Calculated properties

MoHf2Ge2 in P4/mbm, No. 127 by DFT-HSE06 -> electronic density of states near the Fermi level (within about 0.2 eV) 0.228 states/eV per atom
CoPd2Ni9 in I4/mmm, I4/mmm order with 56% unlike pairs by BEEF-vdW -> net magnetization 0.67 μB/atom
XeC2O4F2 in C2/m, No. 12, -1.5% (100) biaxial strain by r2SCAN+D3(BJ) -> me* 2.16 m_e
ZnMgRu2Cr in Pmmn, No. 59 by HSEsol -> calculated VBM–CBM gap 0.00 eV
PdTa4 in I4/m, No. 87 by DFT-HSE06 -> bulk modulus B 208 GPa
Bi2TiSb in Cmc21, No. 36, with the lattice vectors of HfBi2Sb by DFT-HSE06 -> calculated VBM–CBM gap 0.00 eV
Nb4Al3 in I4/mmm, +3% biaxial strain in the (001) plane by r2SCAN+rVV10 -> electronic density of states near the Fermi level (within about 0.2 eV) 0.858 states/eV per atom
TaAl3 in Fm-3m by MS-PBEl (remark: doubtful: it includes the strain energy of another functional's geometry) -> heat of formation 0.22 eV per atom [experiment: TaAl3 (I4/mmm): formation enthalpy = -95.3 kJ/mol (298 K, Knudsen effusion mass spectrometry)]
GaInAs2 in R-3m, No. 166 by DFT-HSE06 -> electronic density of states near the Fermi level (within about 0.2 eV) 0.464 states/eV per atom, average Fermi velocity 8.514 10⁵ m/s
HgN3 in P21/c, No. 14, 0.5 GPa by r2SCAN+D3(BJ) -> calculated Eg (direct) 2.671 eV
ScSiTe3 in P-31m by SCAN+rVV10 -> mean atomic volume 30.6 Å^3/atom
ZrCoNiZn in F222 by DFT-PBEsol (remark: doubtful: it relaxed to a cell whose proportions differ from the given one's by over 8%) -> mean atomic volume 13.4 Å^3/atom